Computed values

compound & symmetry & case & theory & remark & result \\
\hline
La3Cu2Zn7 & C2/m & - & LDA & doubtful: it includes the strain energy of another functional's geometry & formation energy -0.26 eV per atom \\
WRuNi2 & P4/mmm & Ir_Ru, 1/8 substitution & r²SCAN+rVV10+SOC & - & density of states within about 0.4 eV of the Fermi level 0.725 states/eV per atom \\
NaFeGe2O6 pyroxene(001) slab & - & 5.3 Å thick film & PBEsol & not the ground state & surface energy 1.04 J/m² \\
ScInGa2O6 & Imm2 & - & MACE-MPA-0 (machine-learned potential) & - & bulk modulus 165 GPa \\
SrLa2Sn2 & P4/mbm & (100) surface, 4.5 Å film & r²SCAN+SOC & - & calculated band gap 0.00 eV \\
filled skutterudite EuFe4Sb12 & - & neutral Fe_i, supercell of 34 atoms & PBEsol & not the ground state & largest shift of a host atom 0.330 Å \\
Bi12S23I & Cm & - & PBEsol+D3(BJ) & - & largest spin moment on one atom 0.502 μB \\
SrMg2P2(11-20) slab & P-3m1 & 6.4 Å thick film & PBEsol & - & ionization potential 4.19 eV \\
beta-Mg2V2O7 & - & - & HSE06 & - & calculated widest gap near the Fermi level 4.214 eV; calculated gap between filled and empty levels 4.214 eV \\
Sc4AsSe4(001) slab & I4/m & 10.8 Å thick film & PBEsol & - & density of states within about 0.2 eV of the Fermi level 0.263 states/eV per atom \\
MgFe2 & Fd-3m & neutral V_Mg, magnesium-rich, 24 atoms/cell & GAM & doubtful: it includes the strain energy of another functional's geometry & formation energy 3.00 eV \\
SrCuZnGe2 & - & (100) surface slab, approximately 9 Å thick, indexed in the ordered unit cell, with Ag on the outermost Zn sites & r2SCAN & - & work function 3.78 eV \\
TiMo6 & Fmmm & (100) surface, 7.8 Å film & GAM & - & density of states within about 0.2 eV of the Fermi level 1.021 states/eV per atom \\
LaCo2(11-20) slab & P6/mmm & 5.8 Å thick film & AM05 & - & net magnetic moment 0.73 μB per atom \\
PtCu8(001) slab & I4/mmm & 5.4 Å thick film & PET-MAD-S 1.6 (machine-learned potential) & - & surface energy 1.78 J/m² \\
Sc2RuCo & P4/mmm & - & PBEsol & - & lowest optical phonon at the zone centre (negative if imaginary) 148.4 cm⁻¹ \\
Ba7Al4Ge9 & Fmm2 & Hg_Al (4-fold site), 1/8 substitution & r2SCAN & - & density of states within about 0.4 eV of the Fermi level 0.305 states/eV per atom \\
ZnInAlTe4 & I-4 & Hf_In, 1/5 substitution & HSE06 & - & calculated widest gap near the Fermi level 1.559 eV; net spin moment of the cell 1 μB; largest spin moment on one atom 0.416 μB \\
ZrSn4S2Se8 & Cm & atomically thin sheet, 2L & rVV10 & - & cleavage energy 0.40 J/m² \\
CaMgPt2Al(100) slab & I-4m2 & 10.2 Å thick film & rev-vdW-DF2 & - & work function 3.89 eV \\
In6NP3As2 & Cm & neutral V_P (site 2 of 3), pure-element reservoirs, 36-atom supercell & vdW-DF2 & doubtful: it includes the strain energy of another functional's geometry & formation energy 0.79 eV \\
AgInSbS4 & Imma & - & PBEsol & - & volume 22.6 Å³ per atom \\
TiAl7 & P2/m & Zr_Ti, 1/4 substitution & HISS & - & density of states within about 0.4 eV of the Fermi level 0.343 states/eV per atom \\
ReSTe & I-4m2 & Co substituting for Re, 1 in 8 & PBEsol+DMFT & - & largest lasting moment of a d shell in the paramagnet 0.261 μB; largest instantaneous moment of a d shell 1.366 μB \\